DFT results

At the r²SCAN+U level, Sr3MnSnO7 (space group I4mm) shows a formation energy of -2.62 eV/atom. At the r2SCAN level, Ag7O11N (space group Fmm2) shows a formation energy of -0.18 eV/atom.